formula & system & method & remark & TS energy vs. isolated neutral passivated site + HF(g) [eV] \\
\hline
an As dangling bond (backed by two Ga) near the interface of Al2O3 on As-terminated GaAs(001) & 0.7 Å into the GaAs from interface 1, the upper As-terminated (001) face of GaAs against Al2O3, total charge 0, reaction: among the atoms of As-H + HF, a step that breaks As-H and F-H and forms As-As and H-H & hybrid DFT (HSE06) & one path at one site in one model; a more direct path may be much lower; a doubtful saddle; no saddle lies above both ends; not checked against measurements & -0.05 \\